Computed values

bare Mo(110), surface Mo atom (bonded to 10 Mo, and to F of the adsorbate; level with the adsorbate-free surface's top heavy atom; one of 3 alike) beside adsorbed atomic F, coverage 0.89 per nm² by r²SCAN+rVV10 -> d_min(Mo–Mo) 2.65 Å, longest Mo–Mo bond length 3.16 Å, surface–adsorbate Mo–F bond length 2.29 Å